- AlIn<sub>5</sub>N<sub>6</sub> (space group R3): hybrid DFT (HSE06) calculated band gap 1.30 eV
- Al<sub>4</sub>NP<sub>3</sub> (space group R3m): DFT (r2SCAN) atomic volume 17.8 Å³/atom
- ordered RbLiS<sub>0.5</sub>Se<sub>0.5</sub> (space group P4mm): PET-OMat-S (machine-learned potential) atomic volume 25.7 Å³/atom
- MgPd<sub>2</sub>Pt (space group P4/mmm): WC atomic volume 15.0 Å³/atom